Simulation summary

compound	symmetry	case	theory	remark	γ_surf [J m-2]
GaIn3Te4	No. 121	(110)-oriented surface	r²SCAN	-	0.14
ZrCuKS3	No. 63	(001)-oriented surface	r²SCAN	-	0.51
Li2Cd5O5	P3m1	(01-13) surface	r²SCAN	-	0.61
NaPH2	No. 15	(010)-oriented surface	r2SCAN+rVV10	-	0.19
InSI	No. 14	(101)-oriented surface	r²SCAN	-	0.12
Ti2ZrN	No. 65	(100)-oriented surface	r²SCAN	-	1.97
InNaCs2Cl6	No. 225	(111)-oriented surface	r²SCAN	-	0.23
AgPtBa6	No. 163	(20-21)-oriented surface	r²SCAN	-	0.38
Ni4YGe2	No. 136	(221)-oriented surface, non-spin-polarized	r²SCAN	-	1.61
RuY3Ge2	No. 62	(102)-oriented surface	GGA-PBEsol	-	1.23
Ir3Fe	No. 221	(110)-oriented surface	r²SCAN	-	2.66
ZnGeS3O12	No. 161	(01-12)-oriented surface	r²SCAN	may be polar	0.53
AlSr2NaP3	No. 12	(210)-oriented surface	r2SCAN+rVV10	-	0.86
Gd3AlO	P4/mbm	(110) surface	r²SCAN	-	1.06
Zn3MgO4	No. 8	(11-1)-oriented surface	r²SCAN	-	1.21
Sn3SrSe4	No. 6	(001)-oriented surface	r2SCAN+rVV10	may be polar	0.39
CrSr3S5	No. 193	(21-30)-oriented surface	r²SCAN	-	0.64
HfW7	Im-3m	(211) surface	r²SCAN	-	3.50
Na2N2F	R-3m	(10-17) surface	r2SCAN+rVV10	-	0.55
WAl2O6	No. 162	(20-21)-oriented surface	r²SCAN	-	1.67
Bi2Ba2CsO7	No. 107	(001)-oriented surface	r²SCAN	-	0.29
Zn4Ni	No. 198	(110)-oriented surface, non-spin-polarized	r²SCAN	-	1.34
MgAg2SiSeS3	No. 8	(11-1)-oriented surface	r²SCAN	perhaps lowered by a distortion	0.45
Zr5AlSn2	I4/mcm	(101) surface	r²SCAN	-	1.66